{"formula": "KAcSnS4", "sg": "P2_1/m", "xc": "r2SCAN+rVV10", "K 3p orbital occupancy per atom": 6.0, "normalized first moment of the occupied K 3p projected density of states about the VBM [eV]": -13.03, "Ac 6d orbital occupancy per atom": 1.7, "Ac 5f orbital occupancy per atom": 0.5, "normalized first moment of the occupied Ac 5f projected density of states about the VBM [eV]": -2.85, "Sn 5s orbital occupancy per atom": 1.1}
{"formula": "CdBeSe2", "sg": "Pna21", "xc": "r2SCAN", "Cd 4d orbital occupancy per atom": 10, "normalized first moment of the occupied Cd 4d projected density of states about the VBM [eV]": -7.90, "Se 4p orbital occupancy per atom": 4.8, "normalized first moment of the occupied Se 4p projected density of states about the VBM [eV]": -2.28}
{"formula": "C3H9N9O2", "sg": "P21", "xc": "r2SCAN+rVV10", "C 2p orbital occupancy per atom": 2.3, "normalized first moment of the occupied C 2p projected density of states about the VBM [eV]": -5.79, "H 1s orbital occupancy per atom": 0.5, "normalized first moment of the occupied H 1s projected density of states about the VBM [eV]": -6.94, "O 2p orbital occupancy per atom": 4.5, "normalized first moment of the occupied O 2p projected density of states about the VBM [eV]": -3.11}
{"formula": "Sc5PtAg4", "sg": "P4/mmm", "xc": "r2SCAN", "Sc 3d orbital occupancy per atom": 1.8, "E_F-referenced center of mass of the occupied Sc 3d partial DOS [eV]": -2.02, "Pt 5d orbital occupancy per atom": 9.0, "E_F-referenced center of mass of the occupied Pt 5d partial DOS [eV]": -3.81, "Ag 4d orbital occupancy per atom": 9.7, "E_F-referenced center of mass of the occupied Ag 4d partial DOS [eV]": -5.36}
{"formula": "CrPt9Ga2", "sg": "P4/mmm", "xc": "r2SCAN", "Cr 3d orbital occupancy per atom": 4.9, "E_F-referenced center of mass of the occupied Cr 3d partial DOS [eV]": -2.11, "Pt 5d orbital occupancy per atom": 8.9, "E_F-referenced center of mass of the occupied Pt 5d partial DOS [eV]": -3.57, "Ga 4s orbital occupancy per atom": 1.2, "E_F-referenced center of mass of the occupied Ga 4s partial DOS [eV]": -7.05}
{"formula": "Sr2Au3Zn2", "sg": "Cmcm", "xc": "r2SCAN", "Au 5d orbital occupancy per atom": 9.8, "E_F-referenced center of mass of the occupied Au 5d partial DOS [eV]": -4.78, "Zn 3d orbital occupancy per atom": 10, "E_F-referenced center of mass of the occupied Zn 3d partial DOS [eV]": -7.44}
{"formula": "LaTaN2", "sg": "Pnma", "xc": "r2SCAN", "N 2p orbital occupancy per atom": 4.0, "E_F-referenced center of mass of the occupied N 2p partial DOS [eV]": -4.63}
{"formula": "ZrTeO5", "sg": "C2/c", "xc": "r2SCAN", "Zr 4d orbital occupancy per atom": 1.7, "normalized first moment of the occupied Zr 4d projected density of states about the VBM [eV]": -3.64, "Te 5s orbital occupancy per atom": 0.6, "normalized first moment of the occupied Te 5s projected density of states about the VBM [eV]": -10.03, "Te 5p orbital occupancy per atom": 1.2, "normalized first moment of the occupied Te 5p projected density of states about the VBM [eV]": -6.09}
{"formula": "AgHfSi2O7", "sg": "C2", "xc": "r2SCAN", "Ag 4d orbital occupancy per atom": 9.4, "normalized first moment of the occupied Ag 4d projected density of states about the VBM [eV]": -2.42, "Hf 5d orbital occupancy per atom": 1.7, "normalized first moment of the occupied Hf 5d projected density of states about the VBM [eV]": -3.77, "Si 3p orbital occupancy per atom": 0.9, "normalized first moment of the occupied Si 3p projected density of states about the VBM [eV]": -4.50}
{"formula": "NiAuBi3", "sg": "C2/m", "xc": "r2SCAN", "Ni 3d orbital occupancy per atom": 8.9, "E_F-referenced center of mass of the occupied Ni 3d partial DOS [eV]": -1.99, "Au 5d orbital occupancy per atom": 9.7, "E_F-referenced center of mass of the occupied Au 5d partial DOS [eV]": -4.47, "Bi 6s orbital occupancy per atom": 1.9, "E_F-referenced center of mass of the occupied Bi 6s partial DOS [eV]": -11.00}
{"formula": "Cs2KSn2Br7", "sg": "I4/mmm", "xc": "r2SCAN+rVV10", "Sn 5p orbital occupancy per atom": 1.6, "Br 4p orbital occupancy per atom": 5.5, "normalized first moment of the occupied Br 4p projected density of states about the VBM [eV]": -3.45}
{"formula": "BaCuAmSe3", "sg": "Cmcm", "xc": "r2SCAN+rVV10", "Ba 5p orbital occupancy per atom": 6.0, "E_F-referenced center of mass of the occupied Ba 5p partial DOS [eV]": -13.19, "Cu 3d orbital occupancy per atom": 9.7, "E_F-referenced center of mass of the occupied Cu 3d partial DOS [eV]": -2.16, "Am 6d orbital occupancy per atom": 2.1, "Am 5f orbital occupancy per atom": 6.5}
{"formula": "K4MgNp3O12", "sg": "Im-3m", "xc": "r2SCAN+U", "O 2p orbital occupancy per atom": 4.7, "normalized first moment of the occupied O 2p projected density of states about the VBM [eV]": -1.82}
{"formula": "KLiMoO4", "sg": "Cc", "xc": "r2SCAN", "K 3p orbital occupancy per atom": 6.0, "normalized first moment of the occupied K 3p projected density of states about the VBM [eV]": -10.77, "Mo 4d orbital occupancy per atom": 3.4, "normalized first moment of the occupied Mo 4d projected density of states about the VBM [eV]": -3.06, "O 2p orbital occupancy per atom": 4.9, "normalized first moment of the occupied O 2p projected density of states about the VBM [eV]": -1.34}
{"formula": "Pd2SnTe", "sg": "P-6m2", "xc": "r2SCAN", "Pd 4d orbital occupancy per atom": 9.3, "E_F-referenced center of mass of the occupied Pd 4d partial DOS [eV]": -3.35, "Sn 5s orbital occupancy per atom": 1.5, "E_F-referenced center of mass of the occupied Sn 5s partial DOS [eV]": -7.63, "Sn 5p orbital occupancy per atom": 2.4, "E_F-referenced center of mass of the occupied Sn 5p partial DOS [eV]": -3.43}
{"formula": "Cu2GaAlO4", "sg": "P-3m1", "xc": "r2SCAN", "Al 3p orbital occupancy per atom": 0.7, "normalized first moment of the occupied Al 3p projected density of states about the VBM [eV]": -5.87, "O 2p orbital occupancy per atom": 5.1, "normalized first moment of the occupied O 2p projected density of states about the VBM [eV]": -5.01}
{"formula": "Pd6AgZn", "sg": "C2/m", "xc": "r2SCAN", "Pd 4d orbital occupancy per atom": 9.4, "E_F-referenced center of mass of the occupied Pd 4d partial DOS [eV]": -2.38, "Ag 4d orbital occupancy per atom": 9.8, "E_F-referenced center of mass of the occupied Ag 4d partial DOS [eV]": -4.28, "Zn 3d orbital occupancy per atom": 10, "E_F-referenced center of mass of the occupied Zn 3d partial DOS [eV]": -6.92}
{"formula": "SrCuPdF6", "sg": "C2", "xc": "r2SCAN+U", "Cu 3d orbital occupancy per atom": 9.1, "normalized first moment of the occupied Cu 3d projected density of states about the VBM [eV]": -3.62, "Pd 4d orbital occupancy per atom": 8.3, "normalized first moment of the occupied Pd 4d projected density of states about the VBM [eV]": -1.59, "F 2p orbital occupancy per atom": 5.7, "normalized first moment of the occupied F 2p projected density of states about the VBM [eV]": -3.67}
{"formula": "LaAgP2Se6", "sg": "P-31c", "xc": "r2SCAN+rVV10", "Ag 4d orbital occupancy per atom": 9.9, "normalized first moment of the occupied Ag 4d projected density of states about the VBM [eV]": -3.05, "La 5d orbital occupancy per atom": 1.7, "La 4f orbital occupancy per atom": 0.2, "normalized first moment of the occupied La 4f projected density of states about the VBM [eV]": -1.26, "P 3p orbital occupancy per atom": 3.0}
{"formula": "CaFe2Ti2(PO4)6", "sg": "R3", "xc": "r2SCAN+U", "Fe 3d orbital occupancy per atom": 5.6, "normalized first moment of the occupied Fe 3d projected density of states about the VBM [eV]": -5.77, "Ti 3d orbital occupancy per atom": 1.9, "normalized first moment of the occupied Ti 3d projected density of states about the VBM [eV]": -3.91, "P 3p orbital occupancy per atom": 1.0, "normalized first moment of the occupied P 3p projected density of states about the VBM [eV]": -5.05}
{"formula": "Sc5Rh2Pt", "sg": "I4/mcm", "xc": "r2SCAN", "Sc 3d orbital occupancy per atom": 1.7, "E_F-referenced center of mass of the occupied Sc 3d partial DOS [eV]": -2.09, "Rh 4d orbital occupancy per atom": 8.5, "E_F-referenced center of mass of the occupied Rh 4d partial DOS [eV]": -2.96, "Pt 5d orbital occupancy per atom": 9.0, "E_F-referenced center of mass of the occupied Pt 5d partial DOS [eV]": -3.63}
{"formula": "Hf2CoB2", "sg": "P4/mbm", "xc": "r2SCAN", "Hf 5d orbital occupancy per atom": 3.0, "E_F-referenced center of mass of the occupied Hf 5d partial DOS [eV]": -2.77, "Co 3d orbital occupancy per atom": 7.7, "E_F-referenced center of mass of the occupied Co 3d partial DOS [eV]": -2.31, "B 2p orbital occupancy per atom": 2.6, "E_F-referenced center of mass of the occupied B 2p partial DOS [eV]": -3.13}
{"formula": "Co2NiPdAl4", "sg": "R-3m", "xc": "r2SCAN", "Al 3p orbital occupancy per atom": 2.4, "E_F-referenced center of mass of the occupied Al 3p partial DOS [eV]": -4.44}
{"formula": "In2WO4", "sg": "P-3m1", "xc": "r2SCAN+U", "In 5s orbital occupancy per atom": 1.7, "normalized first moment of the occupied In 5s projected density of states about the VBM [eV]": -2.17, "In 5p orbital occupancy per atom": 0.6, "normalized first moment of the occupied In 5p projected density of states about the VBM [eV]": -3.86, "W 5d orbital occupancy per atom": 3.2, "normalized first moment of the occupied W 5d projected density of states about the VBM [eV]": -5.38}